Computed values

adsorbed O2 on the O-terminated TiN(111) surface, where O fully occupies the next N layer and every third O carries one H, molecularly adsorbed at 1.08 per nm² / RPBE (remark: an idealized termination; at best metastable, as a reacted form is lower in r2SCAN+rVV10; a bond of the surface opens) / d_min(O_ads-Ti_surf): 1.83 Å
CO adsorbed on bare TiSi2(001), Strukturbericht type C54, molecularly adsorbed at 0.64 per nm² / RPBE (remark: the thin slab distorts; the surface is metastable, as it has a lower form) / d_min(O_ads-Ti_surf): 2.00 Å
O2 adsorbed on bare anatase TiO2(101), coverage 0.86 per nm², intact / r2SCAN+rVV10 / d_min(O_ads-Ti_surf): 2.59 Å / maximum adsorption-induced O–O bond length change: 0.001 Å
CH3O adsorbate on the Si/Ti-terminated Ti5Si3(0001) facet / rev-vdW-DF2 (remark: the program warned about an electronic state) / d_min(O–Ti), adsorbate O to surface Ti: 2.10 Å / d(C–H) in the adsorbate: 1.10 Å / d(C–O) in the adsorbate: 1.44 Å